At the r²SCAN level, Al₄NP₂Sb (space group P1) shows a formation enthalpy of -0.51 eV/atom.

According to LDA+SOC, Sr₂Ag₃GaSn₄ intermetallic (space group P-4m2) (remark: doubtful) has an electronic density of states near the Fermi level (within about 0.2 eV) of 0.396 states/eV per atom.